DFT results

monoclinic Sb4Se3Te3 in C2/m, monoclinic, +3% shear deformation between [010] and [100] / rev-vdW-DF2 / strain energy 1.821 meV/atom / shear stress component 0.642 GPa